Computed values

Y2La3(10-11) (space group R-3m, #166), 9.3 Å film by r2SCAN → calculated band gap Eg 0.00 eV
SnPb3S4 (space group R-3m, #166) by HSE06 → calculated band gap Eg 0.53 eV
Pd3Se2(100) (space group Cmcm, #63), 7.1 Å film by SOGGA → calculated band gap Eg 0.00 eV
PbSnPo2 (space group R-3m) by HISS → calculated band gap Eg 0.29 eV
BiPd8Pt2(100) (space group C2/m, #12), 13.8 Å film by HSE06 → calculated band gap Eg 0.00 eV
IrAsTe(001) (space group P2_1/c, #14), 9.3 Å film by TM → calculated band gap Eg 0.17 eV
Zr2CoGe (space group P21/m), (001) surface, 6.9 Å film by SOGGA → calculated band gap Eg 0.00 eV
Al6PAs5 (space group C2) by HISS → calculated band gap Eg 2.33 eV
ZnCd4S4Se(010) (space group Imm2, #44), 6.1 Å film by HSE03+SOC → calculated band gap Eg 2.24 eV
LaMg8(110) (space group I4/mmm, #139), 6.8 Å film by optB88-vdW → calculated band gap Eg 0.00 eV
NiTe (space group R3m) by HSE12s+SOC → calculated band gap Eg 0.00 eV
Zn5S4Te(100) (space group I-4, #82), 4.3 Å film by HISS → calculated band gap Eg 3.01 eV
Nb8B4Sn2SeS (space group Imm2, #44) by r2SCAN → calculated band gap Eg 0.00 eV
Al2RhNb(110) (space group P4/mmm, #123), 4.1 Å film by HSE06 → calculated band gap Eg 0.00 eV
Ag3Sc3Te2Se4 (space group C2/m, #12) by HSE06 → calculated band gap Eg 1.29 eV
RbSb(001) (space group P2_12_12_1, #19), 12.7 Å film by HISS → calculated band gap Eg 1.45 eV [experimental value: bulk RbSb (P212121): band gap = 0.88 eV]